First-principles data

We ran r²SCAN+rVV10 on rescaled rev-vdW-DF2 geometries on atomic Cl on the Al/Co-terminated CoAl(110) surface (1.5 Cl atoms/nm², most stable site) (remark: the same calculation in rev-vdW-DF2 missed its lab check on pure metals; the slab may have a lower magnetic state) and found that its adsorption energy of Cl referenced to gaseous HCl minus ½ H2, negative if exothermic is -1.62 eV.
We ran HSE06-D3(BJ) on r²SCAN+rVV10 geometries on one HCl molecule on a free-standing h-BN monolayer with a pore of four hexagons fused like pyrene (16 atoms removed), each of the 10 pore-edge atoms saturated by one H (relaxed defect asymmetric between its two sides, one designated the upper) (remark: r2SCAN+rVV10 missed its lab check on the few such cases measured) and found that its E_ads,phys (upper side, < 0 if bound) is -0.241 eV.
We ran r²SCAN+rVV10 on rescaled rev-vdW-DF2 geometries on atomic phosphorus on Mo(111) (P areal density 1.9 nm⁻², minimum-energy site) (remark: the same calculation in rev-vdW-DF2 missed its lab check on pure metals) and found that its P chemisorption energy (gas ref. PH3 − 3/2 H2, exothermic negative) is -2.72 eV.